{"compound": "Sc2CF2", "space_group": "P-3m1", "method": "GGA-PBEsol", "electron effective mass m* [m₀]": 0.60}
{"compound": "Zn4CdMgS6", "space_group": "P3m1", "method": "GGA-PBEsol", "electron effective mass m* [m₀]": 0.18}
{"compound": "BiLaRb2Te4", "space_group": "P2/m", "method": "GGA-PBEsol", "remark": "doubtful", "electron effective mass m* [m₀]": 0.23}
{"compound": "Pb2Rb2STe2", "space_group": "C2/m", "method": "GGA-PBEsol", "remark": "doubtful", "electron effective mass m* [m₀]": 0.63}
{"compound": "Mg2SrPAs", "space_group": "P3m1", "method": "WC", "electron effective mass m* [m₀]": 0.37}
{"compound": "ZrInCsF6", "space_group": "C2", "method": "GGA-PBEsol", "electron effective mass m* [m₀]": 1.35}
{"compound": "AlAuTe2", "space_group": "I-42d", "method": "r²SCAN", "electron effective mass m* [m₀]": 0.07}
{"compound": "GaAlLi2S3Se", "space_group": "P1", "method": "r²SCAN", "electron effective mass m* [m₀]": 0.43}
{"compound": "NaCsTeBr4Cl2", "space_group": "C2", "method": "GGA-PBEsol", "electron effective mass m* [m₀]": 1.61}
{"compound": "ZnAg2I4", "space_group": "P-42m", "method": "optB88-vdW", "electron effective mass m* [m₀]": 0.24}
{"compound": "Tl2CsI3", "space_group": "P-3m1", "method": "LDA", "electron effective mass m* [m₀]": 0.34}
{"compound": "In2ScYN4", "space_group": "Cm", "method": "GGA-PBEsol", "electron effective mass m* [m₀]": 0.16}